ordered ZrIrSi0.75Ge0.25 in Pm by r2SCAN+rVV10 -> atomic volume 16.1 Å³/atom
Cs5AuO2Se in P4/mmm by GGA-PBEsol -> atomic volume 36.3 Å³/atom
ordered MoPdGe0.5Si0.5 in Pmc21 by HSEsol -> atomic volume 14.2 Å³/atom
ordered Ba1.5Sr0.5VO4 in Amm2 by GGA-PBEsol -> atomic volume 14.1 Å³/atom